| Formula | Symmetry | Theory | Field gradient Vzz (Cu) [×10²¹ V/m²] | Field gradient's asymmetry (Cu) | Quadrupole coupling size (Cu) [MHz] | Highest NQR line (Cu) [MHz] |
|---|---|---|---|---|---|---|
| Fe4Pd5Cu | No. 123 | r2SCAN | -0.65 | 0.00 | 3.43 | 1.72 |